When Ag2AlS3 (Imm2) is calculated with r2SCAN, the atomic volume is 21.7 Å³/atom.
We ran HSE06 on triclinic Ti6CCl12 (P1, no. 1) and found that its theoretical bandgap energy is 1.99 eV.
When hexagonal NbRhZn (P-62m, no. 189) is calculated with r2SCAN, the unscreened Drude plasma frequency ħω_p is 3.83 eV, the smallest eigenvalue of the unscreened plasma frequency tensor is 3.14 eV, the lowest plasmon frequency is 14.28 eV, the solar-weighted absorptance of an optically thick sample is 40 %, the visible light transmission (VLT) through a 10 nm film is 16 % and the hyperbolic bandwidth is 0.00 eV.
We ran r2SCAN on monoclinic Li4PdZrO6 (C2, no. 5) and found that its effective mass of holes at 4° to the ab-plane normal is 2.5 mₑ, its hole eff. mass (4° from a) is 4.5 mₑ and its effective mass of holes in the b direction is 7.3 mₑ.
We ran r2SCAN on orthorhombic Ni2InSn (Pmm2, no. 25) and found that its unscreened Drude plasma frequency ħω_p is 4.53 eV, its smallest eigenvalue of the unscreened plasma frequency tensor is 3.14 eV, its lowest plasmon frequency is 13.11 eV, its quasi-static Q_LSPR (−ε_1/ε_2) at 633 nm is 0.54, its solar-weighted absorptance of an optically thick sample is 40 % and its visible light transmission (VLT) through a 10 nm film is 40 %.
We ran HSE06 on triclinic Tl2EuP2S7 (P-1, no. 2) and found that its theoretical direct gap E_g^dir is 0.48 eV.
We ran r2SCAN on monoclinic MgH4C4O6 (C2/c, no. 15) and found that its Bader volume averaged over Mg sites is 4.6 Å^3, its Bader volume averaged over H sites is 4.2 Å^3, its Bader volume averaged over C sites is 5.6 Å^3 and its Bader volume averaged over O sites is 16.0 Å^3.
When monoclinic C13H14O5 (P21, no. 4) is calculated with r2SCAN+rVV10, the C 2p PDOS per atom integrated over occupied states is 2.7, the C 2p-band center vs. VBM (occupied states) is -5.04 eV, the H 1s PDOS per atom integrated over occupied states is 0.7, the H 1s-band center vs. VBM (occupied states) is -5.56 eV, the O 2p PDOS per atom integrated over occupied states is 4.6 and the O 2p-band center vs. VBM (occupied states) is -3.75 eV.